Computed values

* SrAu₂Cd₅(121) surface (Immm): DFT (r2SCAN) WF 3.68 eV